1. SrCa₄Mg, slab model of the (110) surface, about 8 Å thick (on the ordered crystal's own axes), with La for the outermost Ca: HSE06 calculated band gap 0.00 eV
2. Sr3In4Ge2 (C2/m), (110) surface, 12.9 Å film: HSE06 calculated band gap 0.00 eV
3. SrCa₂O₃ (P3̄m1): LDA (VWN) calculated band gap 3.29 eV
4. ZrAg₄, slab model of the (001) surface, about 14 Å thick ({110} on the underlying cubic axes): HSE06 calculated band gap 0.00 eV
5. LaBiO₃ (Pnma), (100) slab, 9.7 Å film: HSE06 calculated band gap 3.29 eV
6. CaYIr (F4̄3m): vdW-DF-cx calculated band gap 0.00 eV
7. CsHO (Pnma), (100) slab, 8.8 Å film: r²SCAN calculated band gap 3.34 eV
8. NaPbIrH6 (F-43m), (110) surface, 7.8 Å film: HISS calculated band gap 2.98 eV
9. Sc₄InGeC₂ (P6̄m2), (112̄0) slab, 8.2 Å film: HSE06 calculated band gap 0.00 eV
10. tin disulfide (Fm3̄m): HSE06 calculated band gap 0.00 eV; vs expt.: SnS2 (hexagonal, P-3m1): band gap 2.3 eV
11. K₂PbSSe (P2₁/m), (010) slab, 8.6 Å film: HSE06 calculated band gap 2.65 eV
12. BaPdInSn₂, slab model of the (100) surface, about 10 Å thick (on the ordered crystal's own axes), with Ga for the outermost In: PBEsol+DMFT calculated band gap 0.00 eV
13. Pb5SnS4Se2 (P-3m1), (10-10) surface, 3.6 Å film: HSE06 calculated band gap 0.97 eV
14. Co3AlSi5 (C2/c), (110) surface, 9.7 Å film: HSEsol calculated band gap 0.00 eV
15. TaW4Mo (P-3m1), (11-20) surface, 11.2 Å film: HSE06 calculated band gap 0.00 eV
16. Mn2Rh3Ge (Cmmm), (010) surface, 6.4 Å film: r²SCAN calculated band gap 0.00 eV
17. H₃OBr (R3m): LDA calculated band gap 4.11 eV
18. AsNbO₄ (P1̄): r²SCAN+D3(BJ)-ATM calculated band gap 3.00 eV
19. BaV2CoO8 (P-3), (10-10) surface, 8.9 Å film: HSE06 calculated band gap 1.33 eV
20. IrGaGe2 (Cmcm), (110) surface, 3.6 Å film: PBEsol calculated band gap 0.00 eV
21. thorium monoantimonide, slab model of the (110) surface, about 11 Å thick: HISS calculated band gap 0.00 eV
22. Cs2Rb3CuSb2 (R3m): MN12-L calculated band gap 0.70 eV
23. Sc₆SiSe₃S₂ (C2/m), (010) slab, 16.8 Å film: PBEsol calculated band gap 0.00 eV
24. cubic cobalt(II) oxide (Fm3̄m): PBEsol calculated band gap 0.00 eV